Calculated properties

1. a shorted capacitor of tetragonal (P4mm) KNbO3 (001) between Ag(001) electrodes, 16 cation planes thick, ending in NbO2 below and KO above, fcc Ag strained to fit the film, abrupt single-domain model, polarized toward the top interface, planes counted from the interface that the polarization points away from: r2SCAN+rVV10 (remark: not checked against measurements) N(E_F) in cation plane 1 0.53 per eV per cation, N(E_F) in cation plane 2 0.0060 per eV per cation, N(E_F) in cation plane 3 0.33 per eV per cation, N(E_F) in cation plane 4 0.0028 per eV per cation, N(E_F) in cation plane 5 0.088 per eV per cation, N(E_F) in cation plane 6 0.00062 per eV per cation
2. cubic GaP (gallium phosphide) in F-43m, no. 216, in tension along [110], other stresses relaxed: DFT (r2SCAN) lateral strain ε_lat parallel to [001] at 15% axial extension -6.8 %, lateral strain ε_lat parallel to [001] at 17.5% axial extension -8.1 %, lateral strain ε_lat parallel to [001] at 20% axial extension -9.3 %, lateral strain ε_lat parallel to [001] at 22.5% axial extension -10.6 %, lateral strain ε_lat parallel to [001] at 25% axial extension -12.4 %, lateral strain ε_lat parallel to [001] at 27.5% axial extension -14.2 %
3. side-chain bond scission in cyclo[C(C(C)(CH))CHCHC(CH2)CHCH]* to form cyclo[C(C(C)2)CHCHC(CH2)CHCH]* and H* on Ru(0001): RPBE//rev-vdW-DF2 E_a from the adsorbed reactant 0.51 eV
4. one hafnium atom on an unsupported GaS monolayer with one sulfur vacancy on the upper side: rev-vdW-DF2 on r2SCAN+rVV10 geometries (remark: the same calculation in r2SCAN+rVV10 missed its lab check) binding energy at the most stable site, relative to the free atom (positive = bound) 5.92 eV, E_TS − E_free atom for penetration through the sheet -2.44 eV, energy at the global minimum site vs. adatom on the pristine sheet -4.73 eV, energy at the top of the pass-through path measured from the adatom state on the pristine monolayer -1.26 eV
5. beta-silicon nitride, complex formed by H in an interstitial position and Ge on the Si site, charge 0, spin 1/2, about Cs symmetry, nucleus: Si with 4 N at 1.71 to 1.74 Å, 2.91 Å from the atom with the most spin, mean of 2 alike: r2SCAN on HSE06 geometries (remark: this charge is never the stable one) spin-up minus spin-down electron count in the atom's Voronoi cell 0.001 electrons
6. gaseous PH2I, name: iodophosphine: ωB97M-V//ωB97X-D3(BJ) P 3p AO contribution to the excess-electron MO (optimized anion) 60 %, I 5p AO contribution to the excess-electron MO (optimized anion) 36 %, r.m.s. radius of the attached electron's orbital in the geometry-optimised anion 2.4 Å
7. Si vacancy with added 3 H near the interface of SiO2 on the polar faces of 4H-SiC, 3.2 Å into the 4H-SiC from interface 1, the Si face, (0001), of 4H-SiC against SiO2: hybrid DFT (HSE06) (remark: one site in one model; this method missed its lab check) E(0/-1) − E_V in terms of the 4H-SiC valence band edge 1.39 eV
8. a-InGaZnO4 (cooling rate 3 K/ps), O atom (bonded to 3 In and 1 Zn; 3.42 Å from the defect) at an O vacancy holding one H (charge +1; as H on metal; the missing O was bonded to 2 In and 1 Ga; nearest metals Ga at 1.9 Å, In at 2.0 Å, In at 2.4 Å, Ga at 3.3 Å and Zn at 3.4 Å): DFT (r2SCAN) (remark: not checked against measurements; a learned potential made the glass; without the cell's charged background, about 0.2 eV higher per unit of positive charge; with the core hole its sign may differ) initial-state chemical shift of the O 1s binding energy from its mean in the defect-free film 0.30 eV, O 1s binding energy shift without final-state effects, relative to the same atom in the absence of the defect 0.14 eV